Calculations on a neutral boron-site vacancy (VB) in calcite-type indium orthoborate (40-site supercell) with PBEsol yield a total magnetization of the cell of 3 μB and a largest single-site spin moment (m_max) of 0.740 μB.